DFT results

LiH7S4O16 (P-1, no. 2) / r2SCAN+rVV10 / energy of formation -1.33 eV/atom
SrMgHf2O6 (R3, no. 146) / PBE0 / energy of formation -3.32 eV/atom